First-principles data

In3Zn (space group No. 221) was studied in DFT-HSE06 (remark: doubtful: differences from other cells or methods may come from unequal k-meshes, smearings or other settings), where its DOS within ~0.2 eV of E_F equals 0.358 states/eV per atom and its Fermi velocity averaged over the Fermi surface equals 15.73 10⁵ m/s.

MgCd4Se5 (space group No. 119) was studied in DFT-PBEsol (remark: doubtful), where its ε_s equals 10.4.

Ta2Ga (space group P63/mmc) was studied in PET-OMat-S (machine-learned potential), where its bulk elastic modulus equals 169 GPa.

AlLa (space group No. 221) was studied in DFT-PBEsol, where its volume per atom equals 26.4 Å³ per atom.

Within DFT-HSE06, ZrTa2C (space group No. 65) (ε_biax = +1% in the (001) plane) is found to have a DOS within ~0.2 eV of E_F of 0.501 states/eV per atom, a Fermi velocity averaged over the Fermi surface of 4.189 10⁵ m/s, a ΔE vs. the undeformed cell of 4.536 meV per atom and an average in-plane stress (tensile positive) of 4.415 GPa.

Within DFT-PBEsol, CaScTaIr2 (space group No. 119) is found to have a DOS within ~0.2 eV of E_F of 0.699 states/eV per atom, a modulus of rigidity (Hill average) of 36.07 GPa, a VRH Young's modulus of 99.37 GPa, an elastic constant C11 of 163.7 GPa, an elastic constant C12 of 120.3 GPa and an elastic constant C13 of 110.3 GPa.

Within LC-ωPBE, MgZrN2 (space group No. 166) (ε_biax = +1% in the (0001) plane) is found to have a calculated energy gap of 6.97 eV.

V4InZnC2 (space group No. 187) was studied in DFT-PBEsol, where its bulk elastic modulus equals 173 GPa.

AgCuCdSiSe4 (space group No. 82) was studied in DFT-r2SCAN (remark: without LO-TO splitting), where its highest-frequency Γ mode without LO–TO splitting equals 400 1/cm.

Be2Zn2Se3S (space group Cm) was studied in DFT-r2SCAN (remark: doubtful), where its m_e* equals 0.49 m0.

PdCuAl2 (space group No. 225) was studied in PET-OMAD-S (machine-learned potential), where its volume per atom equals 13.5 Å³ per atom.

Ca2Rh3Ni (space group No. 166) (uniaxial [1-100] strain of +2%) was studied in PET-OMat-S (machine-learned potential) (remark: without LO-TO splitting), where its highest-frequency Γ mode without LO–TO splitting equals 248 1/cm.